r²SCAN+rVV10 predicts that the reaction O-H* + SiMe3(NC4H8) → O-SiMe3* + pyrrolidine (first ligand exchange) on low-cristobalite SiO2(101) with 4.9 single silanol groups per square nanometre (cell cross-section 1.63 nm² parallel to the surface) (remark: not checked against measurements; the by-product is still bonded) has a reaction energy (from the separated reactants to the adsorbed products, before desorption) of -0.61 eV.

rev-vdW-DF2//r²SCAN+rVV10 predicts that AlMe2Cl adsorbed on bare amorphous HfO2 (intact molecule, surface coverage 0.84 nm^-2) (remark: not checked against measurements; one small patch, and a learned potential made the glass; counts from the monomer, though the vapour can be largely dimers) has an adsorption energy (negative if bound) of -2.89 eV.

ωB97M-V//r²SCAN+rVV10 predicts that CO adsorbed on amorphous InGaZnO4 with 6.9 OH per nm² (coverage 0.86 per nm², reacted: CHO2 (with OH from the surface, on In and Zn)) (remark: not checked against measurements; one small patch, and a learned potential made the glass; the surface is metastable, as it has a lower form; other products may be lower) has a reactive adsorption energy from the gas (negative if exothermic) of -0.21 eV.

harmonic transition-state theory on rev-vdW-DF2 gives the reaction Ru(dmbd)(CO)2* → Ru(CO)2* + dmbd* on Ru(10-11) (dmbd: 2,3-dimethylbutadiene) (remark: this method missed its lab check on barriers; DFT didn't follow the whole path) a log10 of the forward rate constant in s⁻¹ (200 °C) of 5.9, a log10 of the forward rate constant in s⁻¹ (300 °C) of 7.0, a log10 of the forward rate constant in s⁻¹ (400 °C) of 7.8 and a log10 of the backward rate constant in s⁻¹ (300 °C, per site at unit coverages) of 2.5.